LDA+SOC gives Ni5 U1 (space group F-43m, no. 216) (under biaxial strain of +1.5% in the (111) plane) a strain energy of 5.982 meV atom⁻¹ and an average in-plane stress (σxx + σyy)/2 (tensile > 0) of 5.275 GPa.
r2SCAN predicts that cubic niobium monocarbide (under +2.25% shear between [110] and [001]) has a strain energy of 3.090 meV atom⁻¹ and a tangential stress of 4.027 GPa.
MACE-MPA-0 (machine-learned potential) predicts that Gd1 Sc1 Si1 (space group I4/mmm, no. 139) (under biaxial strain of +4.5% in the (001) plane) has a strain energy of 38.51 meV atom⁻¹ and an average in-plane stress (σxx + σyy)/2 (tensile > 0) of 5.494 GPa.
SevenNet-0 (machine-learned potential) predicts that O1 Ti6 (space group P-31c, no. 163) (under biaxial strain of -1% in the (0001) plane) has a strain energy of 1.566 meV atom⁻¹ and an average in-plane stress (σxx + σyy)/2 (tensile > 0) of -1.687 GPa.
PBEsol gives In3AlNAs3 (space group P3m1) (+2.4% biaxial strain in the (0001) plane, other dimensions held) a strain energy of 12.34 meV atom⁻¹ and an average in-plane stress (σxx + σyy)/2 (tensile > 0) of 3.342 GPa.
PET-MAD-S 1.6 (machine-learned potential) gives C3 Ti2 V2 (space group C2/m, no. 12) (under biaxial strain of -0.75% in the (001) plane) a strain energy of 1.399 meV atom⁻¹ and an average in-plane stress (σxx + σyy)/2 (tensile > 0) of -2.939 GPa.
LDA gives Co7 Ti1 (space group Fm-3m, no. 225) (-2.25% (001) biaxial strain, out-of-plane dimension fixed) (remark: doubtful) a strain energy of 17.82 meV atom⁻¹ and an average in-plane stress (σxx + σyy)/2 (tensile > 0) of -10.66 GPa.
r2SCAN gives Pt1 Si1 Zr1 (space group Pnma, no. 62) (-1% uniaxial deformation along [001]) a strain energy of 1.538 meV atom⁻¹ and an applied uniaxial stress (σ > 0 for tension) of -3.056 GPa.
EAM (force field) gives Al1 Ni1 Pd1 Ti1 (space group P-6m2, no. 187) (under biaxial strain of +1% in the (10-10) plane) a strain energy of 1.001 meV atom⁻¹ and an average in-plane stress (σxx + σyy)/2 (tensile > 0) of 0.992 GPa.
r2SCAN gives Au2 Lu1 (space group P6/mmm, no. 191) (uniaxial ε_[0001] = +3.6%, ε⊥ = 0) (remark: doubtful) a strain energy of 9.371 meV atom⁻¹.
MACE-MPA-0 (machine-learned potential) gives V5Ru2Fe (space group I4/mmm) (+2% uniaxial strain along [001], other dimensions held) a strain energy of 6.033 meV atom⁻¹ and an applied uniaxial stress (σ > 0 for tension) of 7.254 GPa.
r2SCAN gives S2 Se2 Sn7 Te3 (space group R-3m, no. 166) (under biaxial strain of -1.2% in the (0001) plane) a strain energy of 1.872 meV atom⁻¹ and an average in-plane stress (σxx + σyy)/2 (tensile > 0) of -0.884 GPa.